PBEsol+SOC gives Pb₃Mg₃Se₅Te (P3m1) (remark: doubtful: it includes the strain energy of another functional's geometry) an enthalpy of formation of -0.67 eV per atom.
DD-r2SCANH gives zinc-blende BeS (F-43m) (-2% biaxial strain in the (111) plane) a calculated direct gap E_g,dir of 7.042 eV.